Computed values

formula, space group, theory, (V_filled − V_empty)/V_empty for Li insertion [%], average voltage for complete lithium deintercalation [V], average Li binding energy [eV per atom], energy above competing phases after complete Li removal [meV/atom], energy relative to competing phases after complete removal of lithium [meV/atom]
tetragonal LiMnVF6, P42nm, r²SCAN+U, -2.5, 4.26, 4.26, 33, 33
monoclinic LiMn2F7, C2/c, r²SCAN+U, 3.3, 5.36, 5.36, -9, -9
monoclinic LiZn2V3O8, C2/m, r²SCAN+U, 1.3, 3.64, 3.64, 60, 60
Li3Mn4O8, C2/m, r²SCAN+U, 9.4, 3.37, 3.37, 52, 52
monoclinic Li4Fe5(PO4)6, Pc, r²SCAN+U, 4.2, 4.97, 4.97, 107, 107
beta′-LiNiPO4, -, r²SCAN+U, 5.8, 5.06, 5.06, 118, 118
monoclinic LiCo2P3O10, P21/m, r²SCAN+U, 1.6, 4.91, 4.91, 27, 27